## ordered Mg0.5Cd0.5Se [R3m, No. 160], (10-14)-oriented surface, a half layer of MgCd termination above 2 Se, from the bulk band edges
HSE06 results
CBM depth below vacuum: 4.5 eV

## Ga3PtSr2 [P-6m2, No. 187], (10-10)-oriented surface, 2 Ga termination above PtGa
r2SCAN results
WF: 4.0 eV